[r²SCAN + Kubo-Greenwood on PBEsol geometries] cubic scandium trialuminide (Al3Sc) (Pm-3m, No. 221), randomly distributed Zn_Al substitutional defects, mean over directions with stationary atoms, defect-to-lattice-site ratio 2.9:100, or 4% of the aluminum positions (remark: the extrapolation to zero broadening is over 20% unsure): ρ_0 = 2.9 uOhm cm, ratio of residual resistivity ρ_0 to defect content = 1.0 μΩ cm per % of sites